## GeSb2Se2Te2 [R3m, #160]
DFT-PBE results
calculated band gap: 0.42 eV

## Ba4SnPbO8 [Cmmm, #65]
r²SCAN+D3(BJ) results
calculated band gap: 2.39 eV

## InSb [Pmmn, #59], (010) face, 6.1-Å-thick slab
DFT-PBE results
calculated band gap: 0.00 eV
experiment: bulk InSb (sphalerite, F-43m): band gap = 0.18 eV (at Γ)

## In2Ga2PSb3 [C2, #5]
revPBE results
calculated band gap: 0.00 eV